DFT results

formula; symmetry; system; method; N(E) within ~0.4 eV of EF [states/eV per atom]; degree of spin polarisation around EF [%]; total magnetic moment per cell [μ_B]; maximum site-projected spin moment [μ_B]
USb; Pm-3m; As substituting for Sb, 1 in 16; PBEsol; 2.465; 77.24; 44.7; 2.337